According to r2SCAN on HSE06 geometries, a Hf-site vacancy in tetragonal HfSiO4 in I4_1/amd, #141 (charge -1, spin 1/2, about C1 symmetry, nucleus: Si with 4 O at 1.63 Å, 3.45 Å from the atom with the most spin) (remark: this charge is never the stable one; the isotropic part lacks core polarization) has a ²⁹Si isotropic hf coupling (A_xx + A_yy + A_zz)/3 of 1.49 MHz and an anisotropic ²⁹Si hyperfine constant b (A∥ = a + 2b) of -0.35 MHz.